First-principles data

LaYInGa (P4mm) / r2SCAN+SOC / computed E_gap: 0.0 eV
Mg3Hf3Zr (P63/m), (0001) surface, 7.4 Å film / HSE06 / computed E_gap: 0.0 eV
WV₃ (Fm-3m, cubic), (110) surface plane, 8.5 Å film / HSE06 / computed E_gap: 0.0 eV
Fe₆YSi₆ (P6/mmm, hexagonal), (10-11) surface plane, 3.7 Å film / r2SCAN / computed E_gap: 0.0 eV
IrRu (P-6m2, hexagonal), (11-20) surface plane, 5.4 Å film / HSE12s / computed E_gap: 0.0 eV
AlZn₅Cu₆ (Cmmm, orthorhombic), (010) surface plane, 18.9 Å film / HSE12s / computed E_gap: 0.0 eV
Hf3GaO (Cmcm) / HSE06 / computed E_gap: 0.0 eV
GaAl4P4As (Imm2), (010) surface, 9.7 Å film / HSE06 / computed E_gap: 1.5 eV
AgPt₈ (P-31m, trigonal), (0001) surface plane, 13.6 Å film / HSE06 / computed E_gap: 0.0 eV
NiCoPdIrSi₂ (Pmm2, orthorhombic) / HSE06 / computed E_gap: 0.0 eV
TaAs₂ (I4/mmm, tetragonal), (001) surface plane, 8.5 Å film / HSE06 / computed E_gap: 0.0 eV
Hf5Mn4Ru (P4/mmm) / PBEsol+DMFT / computed E_gap: 0.0 eV
AsP3 (P-1) / HSE06+D3(BJ) / computed E_gap: 0.4 eV
PdCoLa₂C (P4/mmm, tetragonal) / LDA / computed E_gap: 0.0 eV
Mg₂Cu₄SiGeSe₇S (Pm, monoclinic) / MN12-SX / computed E_gap: 1.4 eV
MoTa₂N₃ (Pmc2₁, orthorhombic), (110) surface plane, 8.2 Å film / HISS / computed E_gap: 0.0 eV
AlLa₃Mg (Cmcm, orthorhombic), (001) surface plane, 10.9 Å film / HSE06 / computed E_gap: 0.0 eV
Mo₅Nb₂Ta (I4/mmm, tetragonal), (100) surface plane, 4.5 Å film / rMS-RPBEl / computed E_gap: 0.0 eV
Ag₂ClBr (Fmm2, orthorhombic), (010) surface plane, 11.8 Å film / r2SCAN / computed E_gap: 2.1 eV
Mg7In2 (P-31m), (11-20) surface, 11.0 Å film / MS0 / computed E_gap: 0.0 eV
NiPtW (I4mm, tetragonal), (110) surface plane, 9.6 Å film / r2SCAN / computed E_gap: 0.0 eV
InPd₂Ti (P6₃/mmc, hexagonal), (10-10) surface plane, 11.4 Å film / PBEsol / computed E_gap: 0.0 eV
AlBiTe₃ (P2₁/m, monoclinic), (010) surface plane, 12.4 Å film / MS0 / computed E_gap: 1.1 eV
AgLaSi (Cmcm, orthorhombic) / r2SCAN / computed E_gap: 0.0 eV
PdZrGe (Pnma, orthorhombic) / HSE06 / computed E_gap: 0.0 eV
ZnPt₂Ge₂, film, in (11-20) orientation,, about 9 Å thick (on the ordered crystal's own axes), with Pd for the outermost Pt / HSE06 / computed E_gap: 0.0 eV
Pd2In (C2/m), (110) surface, 14.7 Å film / BEEF-vdW / computed E_gap: 0.0 eV
Mg2RuIn (P63/mmc) / PBEsol / computed E_gap: 0.0 eV
Zn₃BeS₂Se₂ (R3m, rhombohedral), (11-20) surface plane, 9.5 Å film / r2SCAN / computed E_gap: 2.9 eV
Zr5Sc3Fe2Co6 (C2) / GAM / computed E_gap: 0.0 eV
FeGeO₃ clinopyroxene (C2/c, monoclinic) / EV93 (remark: doubtful: so small a gap may close between the k-points) / computed E_gap: 0.0 eV
In₄AlGaP₂Bi₄ (C222, orthorhombic) / HSE06 / computed E_gap: 0.0 eV